Simulation summary

Calculations on NaAg₃ZrSe₃S (space group R3m) with DFT-PBEsol yield a low-frequency dielectric constant of 8.

With DFT-PBEsol, we obtain for La₄CuZn (space group P4/mmm) an electronic density of states near the Fermi level (within about 0.4 eV) of 1.210 states/eV per atom.